Computed values

We ran r2SCAN's bands fitted to HSE06's (with spin-orbit coupling) on Tl2GeTe3 (P2_1/c) (temperature: 600, bands: hse06, carriers: holes, doping: 19) and found that its band-gap energy of the bands employed, from HSE06 with spin-orbit coupling (SOC) is 0.54 eV.